Computed values

When AgCl5Li4 (No. 160) (under uniaxial strain of +2% in the [1-100] direction, other dimensions fixed) is calculated with PET-MAD-S 1.6 (machine-learned potential), the strain energy is 0.946 meV/atom and the σ (uniaxial, tension positive) is 0.701 GPa.
We ran GGA-PBEsol on Cd2Zn2SeTe3 (Cm) (on the lattice of Mg2Zn2SeTe3) (remark: doubtful) and found that its orientationally averaged electronic relative permittivity ε_r,∞ is 8.949 and its polarization-averaged long-wavelength refractive index is 2.991.
When CdSSe5Zn5 (No. 6) (lattice parameters set to MgZn5SSe5 values) is calculated with GGA-PBEsol (remark: doubtful), the orientationally averaged electronic relative permittivity ε_r,∞ is 7.286 and the polarization-averaged long-wavelength refractive index is 2.699.
When ZrSe3 (P21/m) (+3% biaxial strain in the (001) plane, other dimensions held) is calculated with GFN1-xTB (tight binding), the theoretical direct band gap is 0.730 eV.